Simulation summary

Compound  Symmetry  Case  Method  Valence band maximum below the vacuum level [eV]
BiSbSe2Te  R3m  sheet, 3 layers  optB86b-vdW  5.42